otherwise H-passivated Si(001)-2×1 surface with rebonded SB steps, reaction Si4H10(g) → Si2H5* + Si2H5* (dissociative adsorption) at two neighbouring rebonded atoms at a step's foot (bare Si and bare Si), lateral cell area of 4.73 nm² by r²SCAN+rVV10 -> zero-point energy correction to the activation energy from the adsorbed state 0.00 eV, ZPE(TS) − ZPE(separated reactants) -0.03 eV, zero-point energy correction to the adsorption energy before reaction -0.03 eV, zero-point vibrational contribution to the energy of reaction, with the separated reactants as the zero of energy and the product as the final state 0.03 eV
H-covered Si(001)-2×1, reaction Si3H8(g) + H* → Si2H5* + SiH4(g) (exchange with a surface group; the molecule's Si atom gives one of its own H atoms to the leaving group, and takes the surface's) at a surface Ge atom next to Ge, 2.36 nm² cell by r²SCAN+rVV10 -> zero-point energy correction to the activation energy from the adsorbed state -0.04 eV, ZPE(TS) − ZPE(separated reactants) -0.01 eV, zero-point energy correction to the adsorption energy before reaction 0.04 eV, ZPE(separated products) − ZPE(separated reactants) 0.00 eV
hydroxyl-covered α-Al2O3(0001) surface bearing 15.3 bridging OH groups nm⁻², reaction O-H* + SiMe3(NHSiMe3) → O-SiMe3* + SiMe3(NH2) (first ligand exchange), lateral cell area of 1.37 nm² by r²SCAN+rVV10 -> zero-point energy correction to the activation energy from the adsorbed state -0.01 eV, ZPE(TS) − ZPE(separated reactants) 0.01 eV, zero-point energy correction to the adsorption energy before reaction 0.01 eV, ZPE(separated products) − ZPE(separated reactants) -0.02 eV
β-Si3N4 (0001) surface with NH2 and NH densities of 6.0 and 6.0 nm⁻², respectively, reaction N-H* + Hf(NMe2)4 → N-Hf(NMe2)3* + HNMe2 (first ligand exchange), lateral cell area of 1.50 nm² by r²SCAN+rVV10 -> zero-point energy correction to the activation energy from the adsorbed state -0.11 eV, ZPE(TS) − ZPE(separated reactants) -0.10 eV, zero-point energy correction to the adsorption energy before reaction 0.01 eV, ZPE(separated products) − ZPE(separated reactants) 0.04 eV
amorphous SiO2 surface bearing 4.1 OH per square nanometer, etch step (*O)Si(OH)3 + H2O(g) + H2O(g) → *OH + H2O(g) + Si(OH)4(g) (H2O breaking the last Si-O back bond, with a second H2O as the proton's relay; once the site has reacted with 2 H2O), Si center with Si-O distances of 1.61, 1.61, 1.63 and 1.65 Å before reaction, 1.63 Å bond cleaved, 1.45 nm² simulation cell by r²SCAN+rVV10 (remark: one patch of a glass that a learned potential made; one site of one small amorphous model; the surface is metastable, as it has a lower form) -> ZPE correction to the activation energy from the adsorbed state -0.01 eV, ΔZPE (separated reactants → TS) 0.20 eV, zero-point vibrational energy (ZPVE) correction to the coadsorption energy of the two unreacted molecules 0.21 eV, ΔE_ZPE (separated reactants → separated products) 0.01 eV
bare AlAs(110), reaction Ga (adatom) + Al (top layer) → Ga (top layer) + Al (adatom) (an adatom's exchange into the top layer), lateral cell area of 1.36 nm² by r²SCAN+rVV10 -> zero-point correction to the activation barrier -0.01 eV, zero-point correction to ΔE_rxn 0.00 eV
clean m-ZrO2(001), etch step *Zr + *OH + HF(g) → *Zr-F + H2O(g) (HF turning OH into H2O; once the site has reacted with 1 HF), A = 1.07 nm² per surface cell by r²SCAN+rVV10 (remark: the surface is metastable, as it has a lower form) -> zero-point correction to the activation barrier from the adsorbed state -0.07 eV, ΔZPE of the transition state relative to the separated reactants 0.01 eV, zero-point correction to the adsorption energy before reaction 0.08 eV, ZPVE correction to ΔE_rxn (separated products relative to separated reactants) 0.01 eV
otherwise hydrogen-terminated 4H-SiC(0001) surface with steps one bilayer high, reaction C3H8(g) → CH(CH3)2* + H* (dissociative adsorption; CH(CH3)2 goes to the Si atom and H to the C atom) at an atom of a step's edge and a top atom bonded to it (bare C and bare Si), lateral cell area of 2.62 nm² by r²SCAN+rVV10 -> zero-point energy correction to the activation energy from the adsorbed state -0.11 eV, ZPE(TS) − ZPE(separated reactants) -0.14 eV, zero-point energy correction to the adsorption energy before reaction -0.02 eV, zero-point vibrational contribution to the energy of reaction, with the separated reactants as the zero of energy and the product as the final state 0.00 eV
Ru(0001) with 6.0 Cl/nm² on the terrace, etch step *RuO + *Cl → RuOCl(g) (the Ru is an adatom, and takes Cl from the terrace), A = 1.01 nm² per surface cell by r²SCAN+rVV10 (remark: other bonds change too) -> ZPVE correction to the energy barrier measured from the first point of the pathway -0.01 eV
W(110) with 0.9 F/nm² on the terrace, etch step *WO + *F → WOF(g) (the W is an adatom, and takes F from the terrace), A = 1.13 nm² per surface cell by r²SCAN+rVV10 -> zero-point correction to the activation barrier -0.02 eV
hydroxylated cubic bixbyite In2O3(111) with 3.4 bridging OH groups per nm², reaction OH* + EtSH → SEt* + H2O (surface group's replacement), lateral cell area of 1.78 nm² by r²SCAN+rVV10 (remark: the saddle covers only a later part of the step) -> ΔZPE‡ from the initial state of the path 0.00 eV, ZPE(TS) − ZPE(separated reactants) 0.10 eV
α-AlF3(11-20) surface, ligand transfer F* + Sn(acac)2 → acac* + SnF(acac), which hands acac to a top Al atom (originally bonded to 5 F), A = 1.39 nm² per surface cell by r²SCAN+rVV10 (remark: the saddle may be that of another motion) -> zero-point correction to the activation barrier from the adsorbed state -0.02 eV, ΔZPE of the transition state relative to the separated reactants 0.00 eV
clean Ge(001)-(2×1) surface, ε_xx = ε_yy = −1.5%, reaction GeH4(g) → GeH3* + H* (dissociative adsorption) at the two atoms of one dimer (bare Ge and bare Ge), lateral cell area of 2.48 nm² by r²SCAN+rVV10 -> zero-point energy correction to the activation energy from the adsorbed state -0.05 eV, ZPE(TS) − ZPE(separated reactants) -0.03 eV, zero-point energy correction to the adsorption energy before reaction 0.02 eV, zero-point vibrational contribution to the energy of reaction, with the separated reactants as the zero of energy and the product as the final state 0.03 eV
Si(001)-2×1 with H background coverage around the reaction site and one Sn surface atom at the nearest like site not bonded to that site, reaction SiH2Cl2(g) → SiH2Cl* + Cl* (dissociative adsorption) at the two atoms of one dimer (bare Si and bare Si), lateral cell area of 2.36 nm² by r²SCAN+rVV10 -> zero-point energy correction to the activation energy from the adsorbed state -0.01 eV, ZPE(TS) − ZPE(separated reactants) 0.00 eV, zero-point energy correction to the adsorption energy before reaction 0.01 eV, zero-point vibrational contribution to the energy of reaction, with the separated reactants as the zero of energy and the product as the final state 0.02 eV
bare Cu(100) surface, etch step SF6(g) → 2 F (each on 2 Cu) + SF4 (on 1 Cu), where the SF4 is held only through its F, with no bond from its S to the surface (SF6 breaking its S-F bond), A = 1.01 nm² per surface cell by r²SCAN+rVV10 (remark: a structure isn't fully relaxed) -> zero-point correction to the activation barrier from the adsorbed state -0.15 eV, ΔZPE of the transition state relative to the separated reactants -0.15 eV
clean m-HfO2(-111), ligand transfer O* + CF4 → O-CF3* + F*, which hands F to a top Hf atom (originally bonded to 6 O), A = 1.31 nm² per surface cell by r²SCAN+rVV10 -> zero-point correction to the activation barrier from the adsorbed state -0.05 eV, ΔZPE of the transition state relative to the separated reactants -0.03 eV, zero-point correction to the adsorption energy before reaction 0.02 eV, difference in zero-point vibrational energy between the product and the separated reactants 0.03 eV
H-covered Si(001)-2×1, with one As atom in the nearest like top site that isn't bonded to the site, reaction H* + H* → H2(g) (recombinative desorption) at neighbouring atoms of two dimers in one row (Si-H and Si-H), no H on As, 2.36 nm² cell by r²SCAN+rVV10 -> zero-point correction to the activation barrier -0.10 eV, ZPE contribution to the reaction energy, taken to the separated products -0.16 eV
bare r-TiO2(110) (r = rutile), ligand transfer O* + Hacac → O-H* + acac*, which hands acac to a top Ti atom (originally bonded to 5 O), A = 1.15 nm² per surface cell by r²SCAN+rVV10 (remark: sensitive to the slab's thickness) -> zero-point correction to the activation barrier from the adsorbed state -0.06 eV, ΔZPE of the transition state relative to the separated reactants -0.05 eV, zero-point correction to the adsorption energy before reaction 0.01 eV, difference in zero-point vibrational energy between the product and the separated reactants -0.01 eV
(110)-oriented ZnF2 surface, ligand transfer F* + SiCl2(CH3)2 → Cl* + SiFCl(CH3)2, which hands Cl to a top Zn atom (originally bonded to 5 F), A = 1.65 nm² per surface cell by r²SCAN+rVV10 -> zero-point correction to the activation barrier from the adsorbed state 0.00 eV, ΔZPE of the transition state relative to the separated reactants 0.02 eV, zero-point correction to the adsorption energy before reaction 0.02 eV, ZPVE correction to ΔE_rxn (separated products relative to separated reactants) 0.00 eV
amorphous InGaZnO4 with 6.9 OH groups per square nanometer, reaction O-H* + SiH3(NiPr2) → O-SiH3* + HNiPr2 (first ligand exchange), lateral cell area of 1.16 nm² by r²SCAN+rVV10 (remark: one patch of a glass that a learned potential made) -> zero-point energy correction to the activation energy from the adsorbed state 0.02 eV, ZPE(TS) − ZPE(separated reactants) 0.04 eV, zero-point energy correction to the adsorption energy before reaction 0.02 eV, ZPE(separated products) − ZPE(separated reactants) 0.04 eV
clean Si(001)-2x1, one subsurface P just under the site, reaction BH3(g) → BH2* + H* (dissociative adsorption) at the two atoms of one dimer (bare Si and bare Si), lateral cell area of 2.36 nm² by r²SCAN+rVV10 (remark: the saddle covers only a later part of the step) -> ΔZPE‡ from the initial state of the path -0.04 eV, ZPE(TS) − ZPE(separated reactants) 0.06 eV
bare Pt(111) surface, reaction MoO2Cl2 → MoOCl2* + O* (dissociative adsorption), lateral cell area of 1.07 nm² by r²SCAN+rVV10 (remark: its electronic state is in doubt; other bonds change too) -> ΔZPE‡ from the initial state of the path -0.02 eV, ZPE(TS) − ZPE(separated reactants) -0.01 eV, zero-point vibrational contribution to the energy of reaction, with the separated reactants as the zero of energy and the product as the final state -0.01 eV
fluorine-passivated β-Ga2O3(010) with 11.6 fluorine atoms per nm², ligand transfer F* + SnCl4 → Cl* + SnFCl3, which hands Cl to a top Ga atom (originally bonded to 3 F and 2 O), A = 1.37 nm² per surface cell by r²SCAN+rVV10 (remark: the surface is metastable, as it has a lower form) -> zero-point correction to the activation barrier from the adsorbed state 0.00 eV, ΔZPE of the transition state relative to the separated reactants 0.04 eV, zero-point correction to the adsorption energy before reaction 0.04 eV, ZPVE correction to ΔE_rxn (separated products relative to separated reactants) 0.00 eV
fivefold site of GaF3(01-12), ligand transfer F* + BCl3 → Cl* + BFCl2, which hands Cl to a top Ga atom (originally bonded to 5 F), A = 2.01 nm² per surface cell by r²SCAN+rVV10 (remark: the saddle may be that of another motion) -> zero-point correction to the activation barrier from the adsorbed state 0.00 eV, ΔZPE of the transition state relative to the separated reactants 0.03 eV